Computed values

Calculations on the (111) surface of Gd2CuO4 (space group Cmce) (ending in 2 O over 2 Gd, from the bulk band edges) with r2SCAN meta-GGA yield an electron affinity of 4.43 eV.